GdThPd2 (Amm2) / DFT (r2SCAN) / total magnetic moment per atom 1.88 μB per atom
C2CsO6Sc (R-3m) / DFT (r2SCAN) / total magnetic moment per atom 0.00 μB per atom
Mg4VO5 (Immm) / DFT (r2SCAN) / total magnetic moment per atom 0.00 μB per atom
copper tungsten oxide (Cu2WO4) (P4/nbm) / DFT (r2SCAN) / total magnetic moment per atom 0.00 μB per atom
Ni-Pd-Pt compound NiPdPt (Pmmm) / DFT-PBE / total magnetic moment per atom 0.49 μB per atom
NaLiCl2 (P41212) / DFT (r2SCAN) / total magnetic moment per atom 0.00 μB per atom
lithium cobalt oxide (LiCo2O4) (Imma) / r²SCAN+U / total magnetic moment per atom 0.00 μB per atom
EuH2LuO4 (P21/m) / r²SCAN+rVV10 (remark: the magnetic order is undecided) / total magnetic moment per atom 0.75 μB per atom
lithium lanthanum cobalt oxide (LiLa4CoO8) (Cmmm) / r²SCAN+U / total magnetic moment per atom 0.00 μB per atom
boron subarsenide (B6As) / DFT (r2SCAN) / total magnetic moment per atom 0.00 μB per atom
ZnMn2OF4 (Imm2) / r²SCAN+U / total magnetic moment per atom 0.00 μB per atom
Ca-Cu-Be compound Ca4Cu3Be5 (P-6m2) / DFT (r2SCAN) / total magnetic moment per atom 0.00 μB per atom
cesium potassium nickel arsenide (CsKNiAs2) (Cmcm) / DFT (r2SCAN) / total magnetic moment per atom 0.00 μB per atom
lanthanum chromium ruthenium oxide (La2CrRuO6) (P21/c) / DFT (r2SCAN) / total magnetic moment per atom 0.00 μB per atom
tantalum rhenium nickel carbide (Ta3Re2Ni2C3) (I4/mmm) / DFT (r2SCAN) / total magnetic moment per atom 0.00 μB per atom
potassium molybdenum oxide (KMo2O6) (P4/mmm) / r²SCAN+U / total magnetic moment per atom 0.00 μB per atom
zirconium technetium antimonide (Zr6TcSb2) (P-62m) / DFT (r2SCAN) / total magnetic moment per atom 0.06 μB per atom
Br6O4S3 (C2) / r²SCAN+D4 / total magnetic moment per atom 0.00 μB per atom
BSiU (P63/mmc) / DFT (r2SCAN) / total magnetic moment per atom 0.00 μB per atom
Gd-Fe-Bi compound Gd6FeBi2 (P-62m) / DFT (r2SCAN) / total magnetic moment per atom 5.12 μB per atom
rubidium gadolinium fluoride (Rb3GdF6) (I4/m) / DFT (r2SCAN) (remark: the magnetic order is undecided) / total magnetic moment per atom 0.70 μB per atom
Na5BiUO8 (Pmmm) / DFT (r2SCAN) / total magnetic moment per atom 0.00 μB per atom
CuMn2O4 (C2/c) / DFT (r2SCAN) / total magnetic moment per atom 0.00 μB per atom
K2CrI4F (P4/mmm) / r²SCAN+U / total magnetic moment per atom 0.00 μB per atom
Ru-Cu-Al compound RuCuAl2 (Fm-3m) / DFT (r2SCAN) / total magnetic moment per atom 0.00 μB per atom
calcium lead osmium oxide (CaPb2OsO6) (P21/c) / DFT (r2SCAN) / total magnetic moment per atom 0.20 μB per atom
uranium nickel silicide (U2Ni3Si) (P63/mmc) / DFT (r2SCAN) / total magnetic moment per atom 0.00 μB per atom
SrIF (strontium fluoride iodide) (P4/nmm) / HSE06+D3 / total magnetic moment per atom 0.00 μB per atom
Li-Ag-Bi compound Li2AgBi (F-43m) / DFT-PBE / total magnetic moment per atom 0.00 μB per atom
sodium bismuth hafnium oxide (NaBiHf2O6) (R3) / hybrid DFT (HSE06) / total magnetic moment per atom 0.00 μB per atom
rhombohedral potassium hexafluoroarsenate(V) / PBE0 / total magnetic moment per atom 0.00 μB per atom
Ni5O8Si (P-31m) / r²SCAN+U (remark: the magnetic order is undecided) / total magnetic moment per atom 0.57 μB per atom